Simulation summary

Hf₃MoC₄ in Cmmm, orthorhombic
functional: DFT (PBEsol)
formation energy: -0.75 eV per atom

Cs2KSc3Te6 in C2/m
functional: HISS
calculated band gap: 1.95 eV

Fr₂SbIBr₄ in I4mm, tetragonal
functional: MS0
formation energy: -1.32 eV per atom

IrRhIn₂ in P4/mmm, tetragonal
functional: optB86b-vdW
remark: doubtful: it includes the strain energy of another functional's geometry
formation energy: -0.22 eV per atom

AgCuMgSiSe₄ in I-4, tetragonal
functional: DFT (PBEsol)
average electron effective mass: 0.11 m₀

AgBiO2 in C2/m
functional: vdW-DF3-opt1
calculated band gap: 1.57 eV

Mg8SeSTe6 in Pm
functional: r2SCAN meta-GGA
remark: without LO-TO splitting
highest phonon wavenumber at q = 0 (without LO–TO splitting): 313 cm^-1

HfSnSe₄ in P-3m1, trigonal, 1 + 1 superlattice
functional: optB88-vdW
calculated band gap: 0.41 eV

Fr₃CsBr₄Cl₄ in Amm2, orthorhombic
functional: r2SCAN meta-GGA
average electron effective mass: 1.34 m₀

Ti₂CN in Cmc2₁, orthorhombic
functional: PBEsol+DMFT
largest local d moment surviving at long times in the paramagnet: 0.127 μ_B
maximum instantaneous local moment of a d shell: 1.488 μ_B
m*/m_band: 1.173

SrSnS₂ in R-3m, rhombohedral
functional: DFT (PBEsol)
V/N: 25.6 Å3/atom

TaNbPt₁₀ in C2/m, monoclinic
functional: r2SCAN meta-GGA
density of states within about 0.4 eV of the Fermi energy: 0.714 states/eV per atom
ω_max(Γ) of the simulation cell: 187.3 cm^-1
ΔE_mix vs. Cmmm NbPt₅ and Cmmm TaPt₅: -0.009 meV/atom

Sc2BAlN4 in P3m1
functional: r2SCAN meta-GGA
crystal density: 3.366 g/cc
mean distance to the closest neighbouring atom: 1.835 angstrom
length of lattice vector a: 3.213 angstrom
c-axis lattice parameter: 10.14 angstrom
mean distance d_avg of the 4 nearest atoms from the B site: 1.804 angstrom

TaPd in P4/nmm, tetragonal, -3% biaxial strain in the (001) plane
functional: HISS
remark: doubtful
avg. Fermi velocity vF: 6.770 10⁵ m/s

Cd₄Se₃O in P-43m, cubic
functional: LAK
V/N: 26.5 Å3/atom

ScPtPd₂ in P4/mmm, tetragonal
functional: SCAN
formation energy: -1.02 eV per atom